At the r²SCAN + spin-orbit coupling level, ScRhGe in Pnma (r2SCAN structure, axes b < a < c) shows a ρ₀λ product along a (constant mean free path approximation) of 35.5 ×10⁻¹⁶ Ω m², a ρ₀λ product along b (constant mean free path approximation) of 20.7 ×10⁻¹⁶ Ω m², a product of bulk resistivity and electron mean free path for current along c, with constant mean free path of 29.4 ×10⁻¹⁶ Ω m² and a resistivity times electron mean free path (same λ for all states, from the directional mean of the conductivity) of 27.2 ×10⁻¹⁶ Ω m².

According to hybrid DFT (HSE06), orthorhombic RuScSi (r2SCAN structure, axes b < a < c) has a ρ₀λ product along a (constant mean free path approximation) of 25.5 ×10⁻¹⁶ Ω m², a ρ₀λ product along b (constant mean free path approximation) of 10.1 ×10⁻¹⁶ Ω m², a product of bulk resistivity and electron mean free path for current along c, with constant mean free path of 13.1 ×10⁻¹⁶ Ω m² and a resistivity times electron mean free path (same λ for all states, from the directional mean of the conductivity) of 14.0 ×10⁻¹⁶ Ω m².

According to DFT (r2SCAN), potassium carbide (KC$_{8}$) in Fddd (r2SCAN structure, axes a < b < c) has a ρ₀λ product along a (constant mean free path approximation) of 13.7 ×10⁻¹⁶ Ω m², a ρ₀λ product along b (constant mean free path approximation) of 13.8 ×10⁻¹⁶ Ω m², a product of bulk resistivity and electron mean free path for current along c, with constant mean free path of 187 ×10⁻¹⁶ Ω m² and a resistivity times electron mean free path (same λ for all states, from the directional mean of the conductivity) of 19.9 ×10⁻¹⁶ Ω m².

According to DFT (PBEsol), yttrium nickel silicide (YNiSi) in Pnma (r2SCAN structure, axes b < a < c) has a ρ₀λ product along a (constant mean free path approximation) of 22.6 ×10⁻¹⁶ Ω m², a ρ₀λ product along b (constant mean free path approximation) of 9.97 ×10⁻¹⁶ Ω m², a product of bulk resistivity and electron mean free path for current along c, with constant mean free path of 21.8 ×10⁻¹⁶ Ω m² and a resistivity times electron mean free path (same λ for all states, from the directional mean of the conductivity) of 15.7 ×10⁻¹⁶ Ω m².

At the DFT (r2SCAN) level, the Sc-Cd compound ScCd$_{7}$ in Cmcm (r2SCAN structure, axes a < c < b) shows a ρ₀λ product along a (constant mean free path approximation) of 18.2 ×10⁻¹⁶ Ω m², a ρ₀λ product along b (constant mean free path approximation) of 16.6 ×10⁻¹⁶ Ω m², a product of bulk resistivity and electron mean free path for current along c, with constant mean free path of 17.0 ×10⁻¹⁶ Ω m² and a resistivity times electron mean free path (same λ for all states, from the directional mean of the conductivity) of 17.2 ×10⁻¹⁶ Ω m².

At the DFT (r2SCAN) level, vanadium gallium carbide (V$_{2}$GaC) in P6$_{3}$/mmc (r2SCAN structure) shows a ρ₀λ product along a (constant mean free path approximation) of 9.90 ×10⁻¹⁶ Ω m², a product of bulk resistivity and electron mean free path for current along c, with constant mean free path of 19.2 ×10⁻¹⁶ Ω m² and a resistivity times electron mean free path (same λ for all states, from the directional mean of the conductivity) of 11.8 ×10⁻¹⁶ Ω m².

According to hybrid DFT (HSE06), NaTl-type GaLi (r2SCAN structure) has a resistivity–mean free path product, constant-λ approximation of 84.6 ×10⁻¹⁶ Ω m².

According to LAK, lanthanum telluride (LaTe$_{2}$) in Pma2 (r2SCAN structure, axes b < a < c) (remark: without dispersion, so weakly bound layers or chains may lie too far apart; its Fermi surface is small, so slight doping could change this greatly) has a ρ₀λ product along a (constant mean free path approximation) of 363 ×10⁻¹⁶ Ω m², a ρ₀λ product along b (constant mean free path approximation) of 645 ×10⁻¹⁶ Ω m², a product of bulk resistivity and electron mean free path for current along c, with constant mean free path of 2940 ×10⁻¹⁶ Ω m² and a resistivity times electron mean free path (same λ for all states, from the directional mean of the conductivity) of 645 ×10⁻¹⁶ Ω m².

According to LAK, Heusler Zn$_{2}$AuAg (r2SCAN structure) has a resistivity–mean free path product, constant-λ approximation of 8.61 ×10⁻¹⁶ Ω m².

At the DFT (PBEsol) level, the Ca-Au-In compound CaAuIn in Pnma (r2SCAN structure, axes b < a < c) shows a ρ₀λ product along a (constant mean free path approximation) of 26.8 ×10⁻¹⁶ Ω m², a ρ₀λ product along b (constant mean free path approximation) of 16.9 ×10⁻¹⁶ Ω m², a product of bulk resistivity and electron mean free path for current along c, with constant mean free path of 18.9 ×10⁻¹⁶ Ω m² and a resistivity times electron mean free path (same λ for all states, from the directional mean of the conductivity) of 20.1 ×10⁻¹⁶ Ω m².

At the DFT (PBEsol) level, the Lu-Pt-Ga compound LuPtGa in Pnma (r2SCAN structure, axes b < a < c) shows a ρ₀λ product along a (constant mean free path approximation) of 10.7 ×10⁻¹⁶ Ω m², a ρ₀λ product along b (constant mean free path approximation) of 13.2 ×10⁻¹⁶ Ω m², a product of bulk resistivity and electron mean free path for current along c, with constant mean free path of 22.5 ×10⁻¹⁶ Ω m² and a resistivity times electron mean free path (same λ for all states, from the directional mean of the conductivity) of 14.1 ×10⁻¹⁶ Ω m².

At the r²SCAN + spin-orbit coupling level, AlB2-type Ga$_{2}$Ca (r2SCAN structure) (remark: the lattice has imaginary phonons at 295 K in one or more functionals) shows a ρ₀λ product along a (constant mean free path approximation) of 16.6 ×10⁻¹⁶ Ω m², a product of bulk resistivity and electron mean free path for current along c, with constant mean free path of 15.9 ×10⁻¹⁶ Ω m² and a resistivity times electron mean free path (same λ for all states, from the directional mean of the conductivity) of 16.3 ×10⁻¹⁶ Ω m².

According to hybrid DFT (HSE06), vanadium boride (V$_{2}$B$_{3}$) in Cmcm (r2SCAN structure, axes c < a < b) has a ρ₀λ product along a (constant mean free path approximation) of 10.3 ×10⁻¹⁶ Ω m², a ρ₀λ product along b (constant mean free path approximation) of 13.1 ×10⁻¹⁶ Ω m², a product of bulk resistivity and electron mean free path for current along c, with constant mean free path of 8.49 ×10⁻¹⁶ Ω m² and a resistivity times electron mean free path (same λ for all states, from the directional mean of the conductivity) of 10.3 ×10⁻¹⁶ Ω m².

At the hybrid DFT (HSE06) level, tungsten cobalt boride (W$_{3}$CoB$_{3}$) in Cmcm (r2SCAN structure, axes a < b < c) shows a ρ₀λ product along a (constant mean free path approximation) of 20.4 ×10⁻¹⁶ Ω m², a ρ₀λ product along b (constant mean free path approximation) of 28.5 ×10⁻¹⁶ Ω m², a product of bulk resistivity and electron mean free path for current along c, with constant mean free path of 14.7 ×10⁻¹⁶ Ω m² and a resistivity times electron mean free path (same λ for all states, from the directional mean of the conductivity) of 19.7 ×10⁻¹⁶ Ω m².

At the DFT (r2SCAN) level, pyrite-type RhSe2 in Pa-3 (r2SCAN structure) shows a resistivity–mean free path product, constant-λ approximation of 12.1 ×10⁻¹⁶ Ω m².

At the hybrid DFT (HSE06) level, hafnium molybdenum germanide (HfMoGe) in Pnma (r2SCAN structure, axes b < a < c) shows a ρ₀λ product along a (constant mean free path approximation) of 24.5 ×10⁻¹⁶ Ω m², a ρ₀λ product along b (constant mean free path approximation) of 30.0 ×10⁻¹⁶ Ω m², a product of bulk resistivity and electron mean free path for current along c, with constant mean free path of 22.8 ×10⁻¹⁶ Ω m² and a resistivity times electron mean free path (same λ for all states, from the directional mean of the conductivity) of 25.4 ×10⁻¹⁶ Ω m².